We ran r²SCAN+rVV10 on Cs₂Pb₂Sn₂O₇ in P3̄m1, trigonal and found that its magnetic moment is 0.0 μB per atom.
We ran r²SCAN+rVV10 on Rb₂TlAsF₆ in Fm3̄m, cubic and found that its magnetic moment is 0.0 μB per atom.
We ran r²SCAN on ZnGeP₂ in Pmc2₁, orthorhombic and found that its magnetic moment is 0.0 μB per atom.
When TaNbSe₂Cl₂ in P3m1, trigonal is calculated with r²SCAN+D4, the magnetic moment is 0.0 μB per atom.
We ran r²SCAN on Ba2CePtO6 in Fm-3m and found that its magnetic moment is 0.0 μB per atom.
When Ra₂PdZrO₆ in R3m, rhombohedral is calculated with r²SCAN, the magnetic moment is 0.0 μB per atom.
When NaMgBO₃ in C2/c, monoclinic is calculated with r²SCAN+rVV10, the magnetic moment is 0.0 μB per atom.
We ran r²SCAN+D4 on LiAu2PS4 in I222 and found that its magnetic moment is 0.0 μB per atom.
When HT-LiCoO₂ is calculated with r²SCAN, the magnetic moment is 0.0 μB per atom.
When Ti₂NS₂I in P2₁/m, monoclinic is calculated with optB86b-vdW, the magnetic moment is 0.0 μB per atom.
We ran r²SCAN on LiBeVO₄ in Cmcm, orthorhombic and found that its magnetic moment is 0.0 μB per atom.
We ran r²SCAN+rVV10 on NaSrPO4 in Pnma and found that its magnetic moment is 0.0 μB per atom.